Relaxed structures from a DFT study of these cases:
- an O vacancy with added NH near the interface of amorphous Al2O3 on β-Ga2O3(-201)
- an O vacancy near the interface of amorphous Al2O3 on β-Ga2O3(-201)

They can include metastable forms and reference structures, such as a clean host or a free molecule. Learned potentials proposed many of the starting structures, and made any amorphous part.

A periodic cell (Al48Ga60HNO161, charge +1, net moment 1 μB), relaxed in HSE06:
271
Lattice="10.5862 0 0 0.3246 10.5813 0 0 0 25.3893" pbc="T T T"
Al 0.462 9.935 0.029
Ga 5.97 8.686 0.116
Ga 3.673 6.662 0.217
Ga 7.834 0.148 0.425
Ga 9.874 2.257 0.351
Ga 1.684 4.239 0.435
O 3.37 4.86 0.817
O 5.444 6.949 0.776
O 7.603 9.082 1.029
O 0.984 2.674 1.078
O 0.395 5.518 1.07
O 4.761 9.957 1.104
O 9.592 0.471 1.177
O 3.881 1.913 1.237
O 6.204 4.018 1.154
O 8.39 6.137 1.164
O 6.649 1.436 1.26
O 2.611 7.693 1.292
O 10.486 8.497 1.316
O 1.844 10.43 1.32
O 8.817 3.387 1.417
Ga 6.452 5.892 2.008
Ga 4.336 3.767 2.076
Ga 2.072 1.607 2.228
Ga 1.035 7.194 2.244
Ga 8.688 8.032 2.181
Ga 3.213 9.282 2.157
Ga 5.064 0.8 2.41
Ga 7.267 2.906 2.471
Ga 9.377 4.952 2.473
Ga 10.841 10.116 2.626
O 4.933 5.319 3.114
O 7.114 7.37 3.145
O 2.758 3.219 3.156
O 3.313 0.394 3.296
O 5.502 2.533 3.329
O 9.89 6.722 3.259
O 7.663 4.644 3.354
O 2.066 6.039 3.435
O 4.282 8.197 3.421
O 1.48 8.838 3.411
O 9.252 9.46 3.449
O 0.619 1.085 3.484
O 6.449 10.267 3.511
O 8.317 1.778 3.605
O 10.515 3.939 3.576
Ga 3.78 6.504 3.942
Ga 5.984 8.545 4
Ga 7.789 0.112 4.148
Ga 10.002 2.273 4.142
Ga 1.655 4.364 4.062
Ga 3.196 0.528 5.149
Ga 9.755 6.889 5.125
Ga 5.378 2.657 5.182
Ga 7.56 4.777 5.196
Ga 1.383 8.959 5.245
O 4.892 0.974 5.718
O 9.259 5.22 5.729
O 7.068 3.097 5.753
O 0.843 7.291 5.751
O 3.062 9.446 5.756
O 4.226 3.844 5.946
O 1.492 4.491 5.934
O 3.667 6.613 5.858
O 5.867 8.718 5.891
O 7.691 0.27 5.994
O 2.069 1.714 5.979
O 9.873 2.395 5.998
O 6.416 5.966 5.953
O 8.617 8.063 5.954
O 10.803 10.167 6.001
Ga 4.845 5.396 6.924
Ga 1.898 6.24 6.949
Ga 7.051 7.507 6.94
Ga 4.1 8.36 6.929
Ga 0.506 1.142 6.978
Ga 8.107 2.04 7.002
Ga 2.68 3.261 6.965
Ga 10.289 4.153 6.976
Ga 9.232 9.598 6.976
Ga 6.256 10.496 6.962
O 2.523 7.792 7.95
O 9.316 0.792 8.009
O 6.548 1.461 8.001
O 0.913 2.911 7.997
O 8.726 3.591 8.007
O 3.098 5.037 7.983
O 0.343 5.671 8.005
O 5.274 7.141 7.968
O 7.462 9.251 7.987
O 4.715 9.903 7.967
O 1.53 0.087 8.245
O 3.715 2.206 8.218
O 5.873 4.34 8.206
O 8.08 6.456 8.21
O 10.255 8.554 8.25
Ga 3.243 0.513 8.747
Ga 7.559 4.792 8.749
Ga 5.4 2.661 8.767
Ga 9.776 6.865 8.778
Ga 1.382 8.971 8.759
Ga 9.206 0.919 9.849
Ga 0.805 3.043 9.845
Ga 2.979 5.165 9.844
Ga 5.17 7.27 9.827
Ga 7.342 9.383 9.838
O 2.493 3.485 10.41
O 4.665 5.609 10.428
O 6.856 7.711 10.416
O 0.286 1.39 10.465
O 9.005 9.856 10.483
O 5.851 0.006 10.591
O 3.121 0.643 10.615
O 8.07 2.136 10.637
O 5.306 2.79 10.642
O 7.461 4.931 10.627
O 4.008 8.447 10.618
O 1.255 9.092 10.629
O 10.238 4.218 10.673
O 1.832 6.339 10.68
O 9.671 6.996 10.654
Ga 1.382 0.267 11.597
Ga 6.469 1.55 11.612
Ga 3.544 2.42 11.642
Ga 8.627 3.713 11.556
Ga 4.65 9.987 11.619
Ga 5.687 4.56 11.692
Ga 0.265 5.777 11.688
Ga 7.883 6.66 11.685
Ga 2.466 7.879 11.657
Ga 10.094 8.729 11.661
O 1.988 1.811 12.619
O 10.747 10.291 12.625
O 4.707 1.186 12.7
O 6.949 3.347 12.716
O 4.131 3.97 12.658
O 9.12 5.422 12.75
O 6.325 6.084 12.688
O 8.534 8.169 12.671
O 2.88 9.615 12.664
N 7.513 0.473 12.84
O 0.68 7.545 12.792
O 5.677 8.91 12.833
O 1.309 4.696 12.873
O 9.681 2.668 13.011
O 3.464 6.862 12.958
Ga 9.256 0.825 13.395
Ga 0.942 3.018 13.433
Ga 7.357 9.33 13.434
Ga 2.986 5.172 13.46
Ga 5.163 7.278 13.465
H 9.226 3.156 13.808
Al 2.795 9.733 14.435
Al 4.665 1.198 14.501
Al 6.856 3.385 14.512
Al 9.146 5.545 14.566
Al 0.566 7.657 14.611
O 6.326 1.726 14.925
O 8.608 3.837 14.932
O 4.453 10.147 14.929
O 0.188 5.985 15.112
O 1.309 0.253 15.153
O 9.126 0.992 15.212
O 0.762 2.905 15.241
O 5.68 4.528 15.219
O 2.163 8.246 15.168
O 2.884 5.037 15.266
O 8.012 6.67 15.314
O 5.343 7.374 15.311
O 7.275 9.478 15.277
O 3.544 2.303 15.362
O 9.986 8.769 15.416
Al 6.436 6.084 15.935
Al 1.883 1.702 16.031
Al 7.295 0.688 16.14
Al 4.061 3.896 16.119
Al 5.565 9.055 16.169
Al 10.514 10.354 16.205
Al 9.678 2.71 16.273
Al 8.456 8.301 16.445
Al 1.371 5.165 16.458
O 5.636 0.147 17.036
O 7.956 2.332 16.982
Al 2.343 8.318 16.978
O 0.118 1.375 17.151
O 10.48 4.172 17.188
O 1.501 6.789 17.342
O 6.748 8.078 17.347
O 3.957 9.052 17.253
O 8.71 10.24 17.259
O 2.66 4.178 17.434
O 6.954 5.247 17.385
O 1.048 9.471 17.461
O 2.613 1.031 17.561
O 5.099 3.529 17.67
O 9.31 7.198 17.709
Al 4.102 0.136 17.921
Al 6.98 3.412 18.084
Al 1.089 0.429 18.313
Al 8.221 5.94 18.372
Al 3.814 4.113 18.74
Al 0.334 7.413 18.706
Al 7.787 0.496 18.869
Al 10.22 4.1 18.932
O 8.469 4.245 18.976
O 6.64 1.9 19.139
Al 6.622 8.247 19.129
O 10.696 5.74 19.56
O 2.103 7.897 19.616
O 4.383 0.432 19.663
O 4.17 5.559 19.669
O 7.481 6.786 19.728
O 4.917 8.332 19.711
O 7.544 9.601 19.728
O 9.142 0.668 19.913
O 0.465 2.862 19.858
O 10.306 8.577 19.929
O 1.168 0.164 19.974
O 3.483 2.925 19.998
Al 3.603 7.171 20.13
Al 5.227 2.058 20.273
Al 1.937 3.058 20.826
Al 4.416 9.705 20.799
Al 10.527 1.261 20.926
Al 1.232 9.091 20.86
Al 9.067 9.582 20.894
O 5.811 3.708 20.957
Al 5.028 5.288 21.343
Al 0.321 5.81 21.314
Al 7.985 6.479 21.407
O 1.663 4.651 21.666
O 9.239 5.221 21.838
O 4.091 6.851 21.806
O 2.918 9.411 21.765
O 8.652 8.012 21.93
O 10.602 10.223 21.933
O 5.418 1.462 21.964
O 1.562 1.818 21.961
O 0.908 7.312 22.001
O 6.404 6.229 22.079
O 5.543 9.309 22.083
O 9.49 2.195 22.246
O 8.147 10.521 22.335
Al 6.161 0.055 22.753
Al 5.606 3.12 22.758
O 4.284 4.388 22.754
Al 5.482 7.637 22.829
Al 8.886 3.721 22.908
Al 9.26 0.636 23.228
Al 2.647 4.753 23.168
O 7.187 3.685 23.487
Al 3.103 9.403 23.559
Al 1.731 1.715 23.685
Al 0.978 7.365 23.735
Al 8.625 8.292 23.677
O 6.916 7.964 23.988
O 3.048 0.526 24.1
O 2.052 3.405 24.148
O 2.194 6.127 24.211
O 9.865 7.037 24.24
O 4.265 8.153 24.186
O 1.527 8.944 24.265
O 0.234 1.022 24.364
O 5.267 2.405 24.401
O 9.741 4.144 24.415
O 9.415 9.721 24.412
O 6.186 10.49 24.502
O 8.258 1.666 24.683
Al 4.483 0.965 25.145
Al 6.811 2.868 25.144
Al 9.58 5.656 25.298
